Simulation summary

We ran r2SCAN+D3(BJ) on C10H11NTe [P-1] (at 2 GPa) and found that its direction-averaged hole mass m_h (harmonic mean) is 2.141 m_0.
We ran r²SCAN on Li2AgAsI6 [No. 148] (at 6 GPa) and found that its direction-averaged hole mass m_h (harmonic mean) is 0.472 m_0.
When rhombohedral S [R-3] (+2.25% biaxial strain in the (0001) plane) is calculated with LDA, the direction-averaged hole mass m_h (harmonic mean) is 1.932 m_0, the E(ε) − E(0) is 3.088 meV/atom and the half-trace of the in-plane stress tensor (compression negative) is 1.095 GPa.
When Ga4B3N7 [No. 146] is calculated with MVS, the direction-averaged hole mass m_h (harmonic mean) is 0.570 m_0.
We ran r2SCAN-L on MgSnN2O8 [No. 12] (remark: doubtful) and found that its direction-averaged hole mass m_h (harmonic mean) is 2.016 m_0.
We ran r²SCAN on Al4CO4 [Cmc21] (+2.25% shear strain between [010] and [100]) (remark: doubtful) and found that its direction-averaged hole mass m_h (harmonic mean) is 6.209 m_0.
When CI3F [No. 62] (at 4.5 GPa) is calculated with rVV10 (remark: doubtful), the direction-averaged hole mass m_h (harmonic mean) is 0.781 m_0.
We ran PBEsol on BaHfAs2O8 [No. 12] (remark: doubtful) and found that its direction-averaged hole mass m_h (harmonic mean) is 3.399 m_0.
When In2GeTe [I-42d] is calculated with r2SCAN+D3(BJ) (remark: doubtful: the gap is so narrow that the bands may be inverted), the direction-averaged hole mass m_h (harmonic mean) is 0.051 m_0.
When C6H2F4O2 [No. 14] (+3% biaxial strain in the (010) plane, other dimensions held) is calculated with LDA (remark: doubtful), the direction-averaged hole mass m_h (harmonic mean) is 7.505 m_0.
When SrZrSbPO8 [Cm] is calculated with AM05 (remark: doubtful), the direction-averaged hole mass m_h (harmonic mean) is 4.470 m_0.
When Na2SrBe2F8 [No. 166] (+1.2% shear strain between [11-20] and [1-100]) is calculated with HSE06 (remark: doubtful), the direction-averaged hole mass m_h (harmonic mean) is 4.987 m_0.
We ran r2SCAN+D3(BJ) on ZrPtS3Se [Cm] and found that its direction-averaged hole mass m_h (harmonic mean) is 0.932 m_0.
We ran PBEsol on SrZrIrAl [No. 216] and found that its direction-averaged hole mass m_h (harmonic mean) is 0.311 m_0, its VRH shear modulus G is 26.45 GPa, its isotropic Young's modulus in the Voigt–Reuss–Hill (VRH) scheme is 73.73 GPa, its C11 is 169.8 GPa and its C12 is 88.51 GPa.
We ran r²SCAN on CaInAsSe [No. 160] (remark: doubtful) and found that its direction-averaged hole mass m_h (harmonic mean) is 0.230 m_0.
When wurtzite magnesium selenide [No. 186] (-0.75% uniaxial strain along [11-20]) is calculated with r²SCAN, the direction-averaged hole mass m_h (harmonic mean) is 0.624 m_0, the E(ε) − E(0) is 0.238 meV/atom and the uniaxial stress (tension positive) is -0.372 GPa.